First-principles data

We ran DFT (PBE) on Ta$_2$H (#12) and found that its mean radius of the first coordination shell around the tantalum site is 1.932 Å.